First-principles data

According to ωB97M-V//r²SCAN+rVV10, the reaction Si(hfac)* + Hhfac(g) → Si(hfac)2* + H* (on O) at a top Si atom (originally bonded to 4 O) on a-SiO2 with free OH at 1.4 per nm² (1.45 nm² cell) (remark: not checked against measurements; a state may be metastable; another Si also takes a fifth neighbour, which the equation doesn't show; crowded by its periodic images; one patch of a glass that a learned potential made; the site is in a strained three-membered ring; the surface is metastable, as it has a lower form) has an energy of reaction for ligand uptake of -0.95 eV. At the HSE06 on r²SCAN geometries level, R3m InGaZnO4 with 2.78% of the O atoms replaced by Br (1.4×10²¹ cm⁻³) (crystal with Ga and Zn in separate layers, periodic array of neutral dopants, site beside 1 Ga and 3 Zn, at the undoped r2SCAN lattice, site symmetry m, no spin-orbit coupling) (remark: not checked against measurements) shows a Fermi level position above the CBM of 1.373 eV. According to HSE, bismuth at the magnesium position in ordered Mg0.5Zn0.5O (Pmc2_1, #26) (an ordered alloy, with the pure elements as reservoirs) (remark: not checked against measurements) has a formation energy with the Fermi level at midgap of 4.28 eV, a lowest-formation-energy charge state at midgap of 1 e and a ΔE_f(q = +1) with the Fermi energy at the VBM of 2.34 eV. At the r²SCAN+rVV10 level, the ligand transfer F* + AlCl(CH3)2 → Cl* + AlF(CH3)2, which hands Cl to a top Hf atom (originally bonded to 6 F; already with 1 Cl in place of as many F) on (100) HfF4 (1.52 nm² cell) (remark: this method missed its lab check on barriers; a higher saddle may lie on the way; a lower path may exist; the saddle may be that of another motion) shows an E(TS) − E(adsorbed state) of 0.81 eV, a transition-state energy relative to the separated reactants of -1.03 eV, a reverse barrier height referenced to the adsorbed products of 0.33 eV and an overall activation energy with desorption included, taken as the largest climb from any state to a later one of 2.16 eV. According to r²SCAN on HSE06 geometries, Al on Hf's site next to Ti on Hf's site in HfO2 (Pca21) (charge 0, spin 1/2, about C1 symmetry, nucleus: Ti with 7 O at 1.84 to 2.70 Å, part of the defect, 2.7 Å from the atom with the most spin) (remark: a lower, rearranged state exists; the electron may be partly the host's own) has a N↑ − N↓ in the atom's Voronoi cell of -0.006 electrons. At the harmonic transition-state theory on optB88-vdW//rev-vdW-DF2 level, the SiH3* → SiH2* + H* elementary reaction on Si-terminated IrSi ((011) facet, axes b < a < c) with an Si precoverage of 15.3 per nm² (1.57 nm² cell) (remark: the same calculation in rev-vdW-DF2 missed its lab check on clean surfaces' barriers; the surface itself rearranges; the layer is metastable) shows a log10 of the site-normalized backward rate constant in s⁻¹ at unit coverages, 300 °C of -0.6. According to HSE06 on r²SCAN geometries, an O atom (bonded to 2 Ga and 1 Zn; 3.03 Å from the defect) at interstitial H (charge +1; as a hydroxyl; nearest metals Ga at 2.2 Å, Ga at 2.4 Å, Ga at 2.6 Å, Ga at 3.1 Å and Zn at 3.3 Å) in amorphous GaZnO_x (Ga/Zn = 2/1) (remark: such values missed their lab check; a learned potential made the glass) has a ¹⁷O C_Q of 5.15 MHz. At the harmonic transition-state theory on RPBE//rev-vdW-DF2 level, the reaction Mo(N(CH3)2)4* + H* → Mo(N(CH3)2)3* + HN(CH3)2* on Si-terminated tetragonal MoSi2(112) (remark: the surface itself rearranges; the barrier may be far too high, as the path may not begin at the reactant's lowest pose; only an estimate, as no saddle converged; further bonds break past the saddle) shows a log10(k_f/s⁻¹) at 300 °C, per site at unit coverages of -0.7, a log10(k_f/s⁻¹) at 400 °C, per site at unit coverages of 1.5 and a log10 of the site-normalized backward rate constant in s⁻¹ at unit coverages, 300 °C of -20.7. According to r²SCAN-D4//ωB97X-D3(BJ), the gas-phase dissociation MgCpCl → MgCp + Cl (remark: not checked against measurements) has a dissociation energy at 0 K of 4.84 eV. According to r²SCAN, an O atom (bonded to 3 In at 2.03 to 2.21 Å) in amorphous InZnO_x (In/Zn = 5/1) (defect-free, quenched sample 4) (remark: such values missed their lab check; a learned potential made the glass) has a ¹⁷O C_Q of 3.41 MHz and a η_Q of 0.69. According to G0W0@ωB97X-D3(BJ)//ωB97X-D3(BJ), gaseous Ni(allyl) (name: (allyl)nickel) (remark: not checked against measurements) has a vertical ionization energy from occupied level 13 (counted from the HOMO, degenerate levels as one) of 14.3 eV, a vertical ionization energy from occupied level 14 (counted from the HOMO, degenerate levels as one) of 15.9 eV, a vertical ionization energy from occupied level 15 (counted from the HOMO, degenerate levels as one) of 18.2 eV, a vertical ionization energy from occupied level 16 (counted from the HOMO, degenerate levels as one) of 21.2 eV and a vertical ionization energy from occupied level 17 (counted from the HOMO, degenerate levels as one) of 24.8 eV. At the HSE level, O on As's site next to a vacancy of As in zinc-blende GaAs (F-43m) (net spin 1 μB at charge +1 and 0 μB at charge 0, in a metastable form at charge +1) (remark: one charge is never the lowest (negative U)) shows a mass-weighted structural difference ΔQ = (Σ m_i ΔR_i²)^½ between charge states +1 and 0 of 11.09 amu^½ Å and a ΔR_max between charge states +1 and 0 of 0.87 angstrom. According to r²SCAN+rVV10, an Al atom (in AlCl2; bonded to 2 Cl, and to N and Ti of the surface) of the adsorbed product of the step AlCl3 → AlCl2* + Cl* on pristine TiN(100) (coverage 0.86 per nm²) (remark: the product may have lower forms) has a length of the shortest aluminum–chlorine bond of 2.20 angstrom, an Al-Cl bond length (max) of 2.21 angstrom, an Al–N bond length to the surface of 2.00 angstrom, an Al–Ti bond length to the surface of 2.55 angstrom and a z coordinate relative to the highest non-hydrogen atom of the slab without adsorbate of 1.9 angstrom. At the r²SCAN level, an In atom (bonded to 5 O and 1 H; to 6 O without the defect; 1.87 Å from the defect) at an O vacancy holding one H (charge +1; as H on metal; the missing O was bonded to 3 In; nearest metals In at 1.7 Å, In at 2.0 Å, In at 3.3 Å, Zn at 3.5 Å and In at 3.6 Å) in amorphous In-Zn oxide (In:Zn = 2:1) (remark: not checked against measurements; a learned potential made the glass; includes a lasting rearrangement of the glass; without the cell's charged background, about 0.2 eV higher per unit of positive charge; with the core hole its sign may differ) shows a ΔE_B(In 1s, initial state) with respect to the pristine-film In average of 0.04 eV and an initial-state In 1s core-level binding energy shift relative to the same atom in the defect-free structure of 0.11 eV. At the r²SCAN level, Cd migration by the vacancy mechanism in Ni3Si (Pm-3m) (on Ni's site, paired with a vacancy of Ni) (remark: not checked against measurements) shows a binding energy of the solute–vacancy pair (positive values mean binding) of 0.48 eV. According to RPBE//rev-vdW-DF2, the reaction [CH3][N]1[SiH]2[N]([CH3])[C]12[CH3]* → cyclo[C(CH3)N(CH3)SiHN(CH3)]* on Ni/Si-terminated NiSi(010) (axes b < a < c) (remark: a pose with a barely broken bond is lower; it probably has a faster way to split; an earlier saddle may be higher; further bonds break past the saddle; the top lies below the separated reactants or products) has a forward activation barrier from the adsorbed reactant of -0.01 eV. At the rev-vdW-DF2 level, the reaction Ru(CH2CHCHCH2)(PhEt)* → Ru(CH2CHCHCH2)* + PhEt* on Ru(0001) precovered with 7.5 NH per nm² (1.59 nm² cell, PhEt: ethylbenzene) (remark: this method missed its lab check on clean surfaces' barriers; an adsorbate's ring lies on the surface, and has nearly left its metal; the layer has a lower arrangement that the search missed; the saddle has no imaginary mode on a rigid slab; the top lies below the separated reactants or products) shows a forward activation barrier from the adsorbed reactant of -0.03 eV. According to HSE, the Al_Si–H complex near the interface between SiO2 and the polar faces of 4H-SiC (3.2 Å into the 4H-SiC from interface 1, the Si face, (0001), of 4H-SiC against SiO2) (remark: one site in one model; shallow levels aren't counted) has a stable net charge throughout the forbidden gap of the 4H polytype of SiC of 0.00 e. At the HSE level, Mg on C's site next to interstitial C in C (Fd-3m) (charge -1, spin 1/2, about Cs symmetry, nucleus: Mg with 11 C at 1.88 to 2.58 Å, part of the defect, 3.57 Å from the atom with the most spin) shows an e²qQ/h for ²⁵Mg of 19.1 MHz, a quadrupolar asymmetry parameter η_Q of 0.14 and a N↑ − N↓ in the atom's Voronoi cell of 0.001 electrons. According to RPBE//r²SCAN+rVV10, the reaction Hf(OiPr)2* + F* + iPrOH(g) → Hf(OiPr)3* + HF(g) at a top Hf atom (originally bonded to 6 F; already out on the surface, 6.3 Å from its lattice site) on F-terminated m-HfO2(-111) (18.3 F nm⁻²) (in a rebuilt form of the surface, 1.31 nm² cell) (remark: not checked against measurements; includes a rearrangement of the surface; the surface has many rebuilt forms, and lower ones may exist; the surface is metastable, as it has a lower form) has an energy of reaction for ligand uptake of 0.59 eV. At the PBEsol on HSE06 geometries level, an N dangling bond (backed by three Ga) (charge 0; spin moment 1 μB; 1.2 Å into the Al0.25Ga0.75N from the interface at the N face (000-1) of Al0.25Ga0.75N; nearest its centre are N at 0.0 Å, Ga at 1.9 Å and Ga at 1.9 Å) in a stack of Al2O3/Al0.25Ga0.75N(0001) (remark: atoms' shifts narrowly missed their lab check; one small model of the interface; the glass has partly ordered) shows a N 1s ΔBE due to the defect (initial state, single atom, r = 3.3 Å from the defect centre) of 0.00 eV, an O 1s ΔBE due to the defect (initial state, single atom, r = 3.5 Å from the defect centre) of -0.10 eV, an O 1s ΔBE due to the defect (initial state, single atom, r = 3.6 Å from the defect centre) of -0.10 eV and an O 1s ΔBE due to the defect (initial state, single atom, r = 3.7 Å from the defect centre) of -0.10 eV. According to binary-encounter-Bethe (BEB) theory on G0W0 levels//ωB97X-D3(BJ), gaseous GeMe3(SiCl3) (name: trimethyl(trichlorosilyl)germane) (remark: not checked against measurements) has a total electron ionization cross section at 10 eV of 0.0135 Å², a total electron ionization cross section at 12 eV of 0.626 Å², a total electron ionization cross section at 15 eV of 3.55 Å², a total electron ionization cross section at 20 eV of 10.1 Å², a total electron ionization cross section at 30 eV of 18.9 Å² and a total electron ionization cross section at 50 eV of 25.4 Å². At the r²SCAN level, an O atom (bonded to 1 In, 1 Ga and 2 Zn; 3.00 Å from the defect) at an O vacancy (charge 0; the missing O was bonded to 2 In and 1 Ga; nearest metals Zn at 1.5 Å, Ga at 1.8 Å, In at 2.2 Å, In at 2.4 Å and In at 3.7 Å) in amorphous InGaZnO_x (In/Ga/Zn molar ratio 1/2/1) (remark: such values missed their lab check; a learned potential made the glass) shows a ¹⁷O C_Q of 3.14 MHz and a η_Q of 0.19. At the r²SCAN level, the potassium-yttrium pair (K_Sn–Y_Sn) in α-SnO (charge 0, atom: O with 2 Sn at 2.14 to 2.15 Å, 1 Y at 2.15 Å and 1 K at 2.65 Å, 2.1 Å from the defect) shows a ground-state Bader charge of O of -1.34 e and a change in O Bader charge relative to the perfect crystal of -0.02 e. At the DD-r²SCAN level, K on Ga's site in beta-Ga2O3 (C2/m) (on the Ga site with 6 O neighbours at a mean 2.00 Å, net spin 1 μB at charge +1 and 0 μB at charge 0) (remark: the same atoms are lower as another defect; such values missed their lab check) shows a vertical transition energy for radiative electron capture, initial charge state +1 of 2.31 eV and an E_abs for electron photoemission to the conduction band from q = 0 (vertical) of 4.94 eV. According to HSE, an O atom (bonded to 1 H at 0.97 Å and 2 Si at 1.71 to 1.76 Å; bonded to the added H; 2.4 Å into the amorphous SiO2 from the interface) at interstitial H (charge +1; 3.3 Å into the amorphous SiO2 from the interface) in a stack of monoclinic HfO2(001) on amorphous SiO2 (remark: one small model of the interface) has a ground-state intrinsic atomic orbital charge q_IAO of O of -0.76 e. At the GGA-PBEsol level, Mg on Fe's site in bcc Fe (Im-3m) (remark: the same calculation in RPBE missed its lab check) shows a principal value of the isotropic elastic dipole tensor, P (positive = expansive) of 4.7 eV. At the PBEsol on HSE06 geometries level, platinum on a lattice site in Ge (at the measured lattice, charge -1, spin 1/2, about Cs symmetry, nucleus: Ge with 1 Pt at 2.39 Å and 3 Ge at 2.44 to 2.49 Å, 2.39 Å from the atom with the most spin, mean of 2 alike) (remark: not a gapped ground state in this method; sensitive to the k-mesh) shows a N↑ − N↓ in the atom's Voronoi cell of 0.049 electrons. According to r²SCAN, vacancy-mediated indium diffusion in tantalum carbide TaC (Fm-3m, #225) (on C's site, paired with a vacancy of C) (remark: not checked against measurements; activation energies built on it missed their lab check) has a barrier to long-range 3D migration of 3.11 eV and a peak energy of the highest impurity–vacancy exchange step, measured from the most strongly bound impurity–vacancy pair of 2.83 eV. According to r²SCAN+rVV10, the reaction Ge-O + HBr → Ge-Br + H-O of one molecule with one Ge-O bond in a-GeO2 (at one 1.74 Å bond picked as typical, with the attacked Ge bonded to 4 O, and the leaving O to 2 Ge at an angle of 127° to the bond) (remark: a learned potential made the glass) has a ZPE correction to the energy of the reactant complex (relative to the isolated molecule and pristine glass) of 0.03 eV. At the harmonic transition-state theory on rev-vdW-DF2 level, the reaction HfHNF* → HfHF* + N* on Hf/N-terminated HfN(100) (remark: this method missed its lab check on barriers) shows a log10(k_1/s⁻¹), forward step, T = 200 °C of -20.2, a log10(k_1/s⁻¹), forward step, T = 300 °C of -14.4, a log10(k_1/s⁻¹), forward step, T = 400 °C of -10.4 and a log10 of the site-normalized backward rate constant in s⁻¹ at unit coverages, 300 °C of 7.7. At the PBEsol on HSE06 geometries level, Ru on Al's site in α-Al2O3 (R-3c) (charge 0, spin 1/2, about C3 symmetry, nucleus: O with 3 Al at 1.85 to 2.02 Å and 1 Ru at 2.03 Å, 2.03 Å from the atom with the most spin, mean of 3 alike) shows a ¹⁷O A_iso of -1.09 MHz, an axial component of the ¹⁷O hyperfine tensor, (A∥ − A_iso)/2 of -4.36 MHz, a ¹⁷O quadrupolar coupling constant C_Q of 2.86 MHz and a N↑ − N↓ in the atom's Voronoi cell of 0.026 electrons.